Computed values

| Compound | Space group | System | Functional | D(E) averaged from about 0.4 eV below to about 0.4 eV above EF [states/eV per atom] |
|---|---|---|---|---|
| MgCu2SnTe4 | P-42m | point defect Cd_Cu, 25% Cd | rMS-RPBEl | 0.202 |